Calculated properties

[r2SCAN+D3(BJ)] Sb4Se5Te in Cm (remark: doubtful: the gap is so narrow that the bands may be inverted): orientationally averaged effective hole mass (harmonic average) = 0.532 m_0
[DFT (PBEsol)] CN2Nb6 in P312, arsenic-on-nitrogen substitution (site 2 of 2), 1-in-6 replacement: energy of substitution = 4.9 eV
[r2SCAN meta-GGA] WB2 in R-3m, neutral B vacancy, 36-atom cell: average nearest-neighbor outward relaxation at the defect site = 0.128 Å, greatest distance moved by any host atom = 0.131 Å
[PET-OMat-S (machine-learned potential)] InS2Sc in P63/mmc, tellurium-on-sulfur substitution, 1-in-16 replacement: energy of substitution = 1.0 eV
[r2SCAN+rVV10] 1T-hafnium ditelluride in P-3m1, gallium-on-hafnium substitution, 1-in-9 replacement: density of states within about 0.4 eV of the Fermi energy = 0.239 states/eV per atom
[r2SCAN meta-GGA] Ta3Mo13 in Pm-3m (remark: doubtful): transverse elastic wave velocity in the polycrystal = 3.193 km/s, Θ_D (elastic) = 421.7 K
[HSE06 hybrid DFT] BrCo2Na5S4 in I4mm, neutral sodium vacancy defect (14-fold site), supercell size: 36 atoms: computed energy gap between occupied and unoccupied states = 1.637 eV, total magnetic moment per cell = 1 μB, maximum local spin moment = 2.682 μB
[PET-OMAD-S+D3(BJ) (machine-learned potential)] NaAg2Cl3 in I4/mmm: formation energy = -0.9 eV/atom
[r2SCAN meta-GGA] Al2HfN6Ti7 in P3m1, boron-on-nitrogen substitution (site 1 of 6), B doping level: 16.7%: computed energy gap between occupied and unoccupied states = 0.000 eV
[r2SCAN meta-GGA] Al4AuCa2Pd3 in P-4m2, zirconium-on-calcium substitution, 1-in-8 replacement: density of states within about 0.4 eV of the Fermi energy = 0.497 states/eV per atom
[DFT (PBEsol)] Pu2O2S (plutonium(III) oxysulfide) in P-3m1, (10-11)-oriented surface, t_film = 8.8 Å (remark: doubtful): vacuum work function = 2.4 eV
[r2SCAN+D3(BJ)] HfS6TaZr in Cm: formation energy = -1.6 eV/atom
[r2SCAN meta-GGA] AlB2LuO6 in R-3: a-axis lattice constant = 4.672 Å, c lattice constant = 15.04 Å
[r2SCAN meta-GGA] CdZn3Se2Te2 in R3m, (11-20) surface, 6.3 Å film: conduction band minimum below the vacuum level = 3.6 eV
[HSE06 hybrid DFT] TiTe (titanium monotelluride) in Pnma, (010)-oriented surface, t_film = 11.0 Å: computed bandgap = 0.0 eV
[MS1] In8P3As5 in P3m1, Al substituting for In (site 3 of 8), 1 in 24 (remark: doubtful: it includes the strain energy of another functional's geometry): energy of substitution = -0.7 eV
[r2SCAN+D3(BJ)] Al2As6Ga3In in C2, zinc-on-gallium substitution (site 1 of 2), 1-in-12 replacement (remark: doubtful): energy of substitution = 0.8 eV
[DFT-LDA] Al4As5Ga3P2 in I-4m2, silicon-on-aluminum substitution (next to 2 As and 2 P), 1-in-8 replacement: computed largest E_g near the Fermi energy = 0.884 eV, computed energy gap between occupied and unoccupied states = 0.000 eV
[DFT (PBEsol)] N2ScTa in P63/mmc, (11-20)-oriented surface, t_film = 4.6 Å: computed bandgap = 0.0 eV
[TASK] AlIrLu in P-62m, (10-10)-oriented surface, t_film = 12.0 Å: density of states within about 0.2 eV of the Fermi energy = 0.621 states/eV per atom
[DFT (PBEsol)] Al2GeSe in I-42d, (110) surface, 10.1 Å film: conduction band minimum below the vacuum level = 4.6 eV
[HSE12s] Sc8As3SeS4 in R-3m, Sn substituting for As, 1 in 6: density of states within about 0.4 eV of the Fermi energy = 0.336 states/eV per atom
[DFT (PBEsol)] Sc5InSb2Te4 in P1: density of states within about 0.4 eV of the Fermi energy = 0.474 states/eV per atom, E_mix (ref. Sc3SbTe2 and In3SbTe2, both C2/c) = 15.25 meV/atom
[HSE06 hybrid DFT] AlGa5InSb7 in Cm, neutral aluminum interstitial, 28-atom simulation cell, with respect to the elemental phases (remark: doubtful: it includes the strain energy of another functional's geometry): defect formation enthalpy ΔH_f = 2.5 eV